Simulation summary

DFT-PBEsol predicts that Sr3Ga (Fm-3m) has a formation energy from the elements of -0.01 eV atom⁻¹.
vdW-DF-C09 gives ScGaSe2Te (R3m) (remark: doubtful: it includes the strain energy of another functional's geometry) a formation energy from the elements of -1.00 eV atom⁻¹.
DFT-PBE predicts that Al2Bi3In (P3m1) has a formation energy from the elements of 0.04 eV atom⁻¹.
PBE+U predicts that BaFe4O6 (C2/m) has a formation energy from the elements of -1.71 eV atom⁻¹.
DFT-r2SCAN gives C2CrMoSe2 (P2/m) (remark: doubtful: it includes the strain energy of another functional's geometry) a formation energy from the elements of 0.63 eV atom⁻¹.
DFT-PBEsol predicts that ZrTiMo2Si4 (Pmm2) (remark: doubtful: it includes the strain energy of another functional's geometry) has a formation energy from the elements of -0.40 eV atom⁻¹.
DFT-r2SCAN gives rock-salt CdS (Fm-3m) a formation energy from the elements of -0.71 eV atom⁻¹. When CdS (P63mc) is measured, the formation enthalpy is -144 kJ/mol (298 K).
r2SCAN+D3(BJ) predicts that PbSi2C3 (P3m1) has a formation energy from the elements of 0.47 eV atom⁻¹.
DFT-PBEsol predicts that Ga2CuSn (Pmm2) has a formation energy from the elements of 0.04 eV atom⁻¹.
PBE+D3(BJ) gives Ga4TeSeS2 (P3m1) a formation energy from the elements of -0.53 eV atom⁻¹.
DFT (LDA) predicts that LaZn3PAs2 (P-6m2) has a formation energy from the elements of -0.22 eV atom⁻¹.
DFT-PBE gives ScInN2 (R-3m) (remark: doubtful: it includes the strain energy of another functional's geometry) a formation energy from the elements of -0.80 eV atom⁻¹.
DFT (LDA) gives Cu2GeO6Si (R3) (remark: doubtful: it includes the strain energy of another functional's geometry) a formation energy from the elements of -1.71 eV atom⁻¹.
SevenNet-l3i5 (machine-learned potential) gives CrNbP (Pnma) a formation energy from the elements of -0.76 eV atom⁻¹.
AM05 gives AuCoInZr2 (Cmmm) (remark: doubtful: it includes the strain energy of another functional's geometry) a formation energy from the elements of -0.54 eV atom⁻¹.
DFT-PBEsol gives cubic double perovskite CoFeO6Sr2 a formation energy from the elements of -1.98 eV atom⁻¹.
DFT (LDA) gives O6RuSr2Ti (P4/mmm) a formation energy from the elements of -3.03 eV atom⁻¹.
DFT (LDA) gives MoSe4Te4W3 (Pmm2) (remark: doubtful: it includes the strain energy of another functional's geometry) a formation energy from the elements of -0.37 eV atom⁻¹.
DFT (LDA) gives ordered Ga0.5Al0.5P (P-4m2) a formation energy from the elements of -0.50 eV atom⁻¹.
DFT-r2SCAN predicts that GeNiPtSi (Pm) (remark: doubtful: it includes the strain energy of another functional's geometry) has a formation energy from the elements of -0.47 eV atom⁻¹.
PET-MAD-S 1.6 (machine-learned potential) predicts that AlGe2Ti3 (P63/mmc) has a formation energy from the elements of -0.32 eV atom⁻¹.
DFT-PBE gives WMoO6 (Fm-3m) a formation energy from the elements of -2.01 eV atom⁻¹.
DFT-r2SCAN gives HfO4Sn (Cmmm) a formation energy from the elements of -2.89 eV atom⁻¹.
DFT-PBEsol gives BiIn3Ni8 (P-6m2) (remark: doubtful: it includes the strain energy of another functional's geometry) a formation energy from the elements of 0.07 eV atom⁻¹.